Simulation summary

bare CoSi2(111), ending in a Si-Co-Si trilayer, surface Co atom (bonded to 7 Si, and to Br of the adsorbate; 0.5 Å below the adsorbate-free surface's top heavy atom) beside adsorbed atomic Br, coverage 0.91 per nm²; r2SCAN+rVV10; minimum bond distance r_min(Co–Si) 2.30 Å; maximum Co–Si bond length 2.38 Å; substrate–adsorbate bond distance d(Co–Br) 2.51 Å